Task: estimate the r2SCAN on r2SCAN+rVV10 geometries result for a Cl atom (bonded to 3 Cu of the surface) of reacted ZnCl2 (split into ClZn (on Cu) and Cl (on Cu)) on Cu(111) (clean surface) (coverage 1.14 per nm²) (remark: other products may be lower).
Answer: net Bader charge of the chlorine atom in the ground state -0.52 e, Bader charge on core-ionised Cl, counting the hole's positive charge -0.02 e and Bader electron gain ΔN of the adsorbate in response to core ionization (overestimates the transferred charge) 0.54

Task: estimate the r²SCAN result for interstitial Cl diffusion in orthorhombic Ni1 Si1 (No. 62) (at rest Cl takes a site of Si and pushes that atom out, at the highest saddle for diffusion along [100], Cl next to 2 Ni and 2 Si, host Si displaced off the lattice sites).
Answer: net Bader charge of chlorine -0.80 e and QTAIM atomic basin volume of Cl 14.6 Å³

Task: estimate the r2SCAN on r2SCAN+rVV10 geometries result for a Cl atom (bonded to Ti of the surface) of reacted ClF3 (split into Cl (on Ti), 2 × F (on Ti) and HF (with H from the slab, with no bond to the surface)) on TiN(111), with a full layer of O in the places of the next N, and H on one O in three (coverage 1.08 per nm²) (remark: an idealized termination; other products may be lower).
Answer: net Bader charge of the chlorine atom in the ground state -0.53 e, Bader charge on core-ionised Cl, counting the hole's positive charge 0.06 e and Bader electron gain ΔN of the adsorbate in response to core ionization (overestimates the transferred charge) 0.47

Q: What does r2SCAN on r2SCAN+rVV10 geometries give for a Cl atom (bonded to Hf, and to Al of the surface; one of 2 alike) of intact adsorbed HfCl4 on Al(111) (clean surface) (coverage 0.91 per nm²)?
A: The net Bader charge of the chlorine atom in the ground state is -0.79 e, the Bader charge on core-ionised Cl, counting the hole's positive charge is -0.12 e and the Bader electron gain ΔN of the adsorbate in response to core ionization (overestimates the transferred charge) is 0.55.